Calculated properties

TM gives GaAl2B2P4N (Imm2, #44) an electron effective mass m* of 0.34 mₑ.
PBEsol predicts that a nitrogen atom occupying a carbon lattice site (site 5 of 6) in HfTa2Nb3C6 (P3m1, #156) (1 in 24) has a density of states N(E) averaged over approximately EF ± 0.4 eV of 0.308 states/eV per atom.
v2-sregTM gives ScNi2Ag (P4/mmm, #123) a density of states N(E) averaged over approximately EF ± 0.4 eV of 0.449 states/eV per atom.
LDA predicts that Fe2Al (P-3m1, #164) has a bulk modulus B of 186 GPa.
MS0 predicts that a neutral chromium monovacancy in AuInCr4S8 (F-43m, #216) (28-atom cell, from the pure elements) (remark: doubtful: it includes the strain energy of another functional's geometry) has a defect formation enthalpy ΔHf of 4.61 eV.
HSE06 predicts that the (100) surface of URu2Si2 (I4/mmm) (8.2 Å film) (remark: not the ground state; doubtful: it includes the strain energy of another functional's geometry) has a surface energy per unit area of 2.48 J/m^2.
r2SCAN gives BiF3(0001) surface (P-3c1, #165) (10.7 Å film) a calculated energy band gap of 5.26 eV.
r2SCAN predicts that TaWGe(10-10) surface (P-62m, #189) (18.3 Å film) has a work function φ of 4.60 eV.
HSE12s predicts that the (010) surface of ZrPd2Si2 (Cmc21) (22.4 Å film) has a calculated energy band gap of 0.00 eV.
vdW-DF-cx predicts that Ca substituting for Hf in cotunnite HfO2 (Pnma) (1 in 16) (remark: doubtful: the moment doesn't fit the electron count, so bands are partly filled on this k-mesh) has a net spin magnetic moment per cell of 1.839 Bohr magnetons and a largest single-site spin moment (m_max) of 0.330 Bohr magnetons.
HSE06 predicts that RuCu4Au4 (I4/mmm, #139) has a calculated energy band gap of 0.00 eV.
rVV10 predicts that a two-dimensional crystal of TiVPtSe6 (Cm, #8) (2 layers) has a mean distance to the closest neighbouring atom of 2.504 Å, a thickness between the outermost atoms of 9.333 Å and a mean layer spacing of 6.062 Å.
PBEsol predicts that an iron atom occupying a cobalt lattice site (next to 8 Co and 4 Cu) in Co5NiCu2 (Pmm2, #25) (1 in 20) has an a-axis length of 2.474 Å, a b-axis lattice constant of 8.086 Å, a unit cell dimension c of 4.257 Å, an average nearest-neighbor distance at the 12-coordinate dopant site of 2.466 Å and a ΔV/V (per-atom volumes) of 0.259 %.
HSE06 gives TaMn2Si(110) surface (Fm-3m, #225) (4.1 Å film) (remark: doubtful) a work function φ of 4.36 eV.
PET-OMat-S (machine-learned potential) gives Ti2Co6B (Fm-3m, #225) a ΔHf of -0.39 eV/atom.
MACE-MPA-0 (machine-learned potential) predicts that neutral antisite lithium on the ruthenium sublattice in LiCa2RuO6 (P2_1/c, #14) (40-atom cell, from the pure elements) has a defect formation enthalpy ΔHf of 6.48 eV.